Computed values

At the MS0 level, Co3NiMn4 in Im-3m shows a volume of 11.6 Å³ per atom. According to DFT (r2SCAN), Sc₅AgSe₈ in F4̄3m has a volume of 25.3 Å³ per atom. According to DFT (r2SCAN), Mg₄SSe₂Te in P4̄m2 (+0.8% uniaxial strain along [110]) has a volume of 27.0 Å³ per atom. According to DFT (r2SCAN), Pt₅Au₄ in I4/mmm has a volume of 16.2 Å³ per atom. According to DFT-PBEsol, Pb₂Sn₂S₃Se in R3̄m has a volume of 25.3 Å³ per atom. According to DFT (r2SCAN), SrAuGe in P6̄m2 has a volume of 24.9 Å³ per atom. According to HISS, cadmium metastannate in Cmcm has a volume of 11.8 Å³ per atom. At the BEEF-vdW level, TiRuCoGa in F4̄3m (at 4 GPa) shows a volume of 13.1 Å³ per atom.